First-principles data

B11 AuTi in P4/nmm, substitutional As on the Ti site, 1 of 16 replaced / r2SCAN+rVV10+SOC (remark: doubtful: it includes the strain energy of another functional's geometry) / substitution energy 1.06 eV
Cu2TaNb3Sb6 in Fmm2 / r²SCAN / volume 19.8 Å³ per atom
orthorhombic Ga<sub>4</sub>NiCa in Pmma, neutral native Ca interstitial, 24-atom supercell / PBEsol / density of states within about 0.4 eV of the Fermi level 0.348 states/eV per atom
cubic NpS in Fm-3m / HSE06 / density of states within about 0.4 eV of the Fermi level 0.896 states/eV per atom / spin polarisation near the Fermi level 47.97 % / largest spin moment on one atom 3.304 μB [expt.: ordered moment = 0.9 μB (for Np, 4.2 K)]
tetragonal Pt<sub>7</sub>HfCa<sub>2</sub>P<sub>3</sub> in I-4m2, neutral native Ca interstitial, 26-atom supercell / r2SCAN+SOC / density of states within about 0.4 eV of the Fermi level 0.332 states/eV per atom
tetragonal BiSbO<sub>4</sub> in I4<sub>1</sub>/a / PBEsol / hole mass (harmonic mean over directions) 1.477 m_e / highest zone-centre vibration of the computed cell 679.2 cm⁻¹
tetragonal Hf<sub>3</sub>B<sub>2</sub> in P4/mbm / r²SCAN / volume 14.5 Å³ per atom
NbNi3 in Pmmn, (001) surface, 13.5 Å film / mTASK (remark: doubtful: the run may have ended in a false, metastable or unconverged electronic or spin state) / density of states within about 0.2 eV of the Fermi level 0.586 states/eV per atom